We ran r²SCAN on HSE06 geometries on Mg substituting for Si in 4H-SiC [P6₃mc] (4H polytype, charge 0, spin 1, on the quasi-cubic site of Si, about Cs symmetry, nucleus: C with 3 Si at 1.84 to 1.85 Å and 1 Mg at 2.11 Å, 3.47 Å from the atom with the most spin, mean of 2 alike) (remark: in a test radical the isotropic part was over 25% off the all-electron value) and found that its isotropic HFCC for ¹³C is 24.6 MHz and its ¹³C anisotropic hyperfine parameter b (A∥ = a + 2b) is 16.5 MHz.